First-principles data

According to DFT (PBEsol), KTlGe2Br6 (R3) has a formation energy of -0.98 eV/atom. According to SevenNet-0 (machine-learned potential), AgAuBi2O4 (C2/m) has a formation energy of -0.81 eV/atom. At the MACE-MPA-0 (machine-learned potential) level, TaMoSi4C6 (P3m1) shows a volume of 11.6 Å³/atom. According to r2SCAN+D3(BJ), TePBr (P3m1) has an electron effective mass of 0.27 m_e. At the r2SCAN+D3(BJ) level, Cs2CaICl3 (Immm) shows a volume of 40.4 Å³/atom. At the DFT (PBEsol) level, MgCa2F6 (P-31m) shows a lowest optical phonon at the zone centre (negative if imaginary) of -63.75 cm⁻¹, a mean electronic relative permittivity of 2.184, a long-wavelength refractive index (mean over directions) of 1.478 and a birefringence (extraordinary less ordinary index) of -0.045. At the DFT (PBEsol) level, CaIrO3-type MgGeO3 shows a highest zone-centre vibration of the computed cell of 725.3 cm⁻¹. At the HSEsol level, Pb3GeS3Se (Pmmm) (remark: doubtful: the gap is so narrow that the bands may be crossed or inverted) shows a computed smallest direct gap of 0.124 eV. At the DFT (PBEsol) level, Au3Sn6BiSb2 (C2/m) (+1.5% uniaxial strain along [001]) shows a lowest optical phonon at the zone centre (negative if imaginary) of 32.53 cm⁻¹. At the SCAN level, ordered Sn0.25Ge0.75O2 (R-3) (remark: doubtful: the cell and its end members may not have kept one structure) shows an energy of mixing from SnO2 and GeO2 in the Pa-3 structure of -11.10 meV/atom. At the DFT (PBEsol) level, La2AgPt5Al4 (Cmmm) shows a formation energy of -0.95 eV/atom. At the DFT (PBEsol) level, Mg2NbPb (C2/m) shows a density of states within about 0.4 eV of the Fermi level of 0.705 states/eV per atom and a highest zone-centre vibration of the computed cell of 293.1 cm⁻¹. According to GFN1-xTB (tight binding), Pb5SnTe6 (C2/m) has a volume of 29.2 Å³/atom. At the PET-MAD-S 1.6 (machine-learned potential) level, Sn2HfGeP4 (Cm) shows a volume of 26.6 Å³/atom. At the DFT (PBEsol) level, Y2Pd2O5 (P42/m) shows an elastic Debye temperature of 390.0 K. At the DD-PBE0 level, C2H2O4 (P21/c) (pressure: 4 GPa) shows a computed smallest direct gap of 7.072 eV.